DFT results

When monoclinic Tl2UBr2Cl4 in C2/m, no. 12 is calculated with r2SCAN+U shifted to the HSE06 gap, the onset of direct absorption at 1 per μm is 4.17 eV, the calculated onset above band gap is 1.05 eV, the onset of direct absorption at 10 per μm is 5.35 eV, the direct absorption at 589 nm is 0.00 per μm and the efficiency of an ideal solar cell 0.5 μm thick by direct absorption is 0.4 %.
We ran r2SCAN+rVV10 shifted to the HSE06 gap on monoclinic C15H11FO in Cc, no. 9 and found that its onset of direct absorption at 1 per μm is 3.28 eV, its calculated onset above band gap is 0.00 eV, its onset of direct absorption at 10 per μm is 3.41 eV, its direct absorption at 589 nm is 0.00 per μm and its efficiency of an ideal solar cell 0.5 μm thick by direct absorption is 2.3 %.